When an ordered alloy formed by replacing 1 out of every 4 In atoms with Ga in InP (indium phosphide) (#216) (neutral In3GaP4 cell of symmetry P-43m, in tension along [111], other stresses relaxed) is calculated with HSE06 on r2SCAN geometries (remark: not checked against measurements; a rough estimate, from a coarse k-mesh; earlier instabilities weren't tested), the theoretical tensile strength (estimated at the strain of the r2SCAN stress peak) is 12.4 GPa.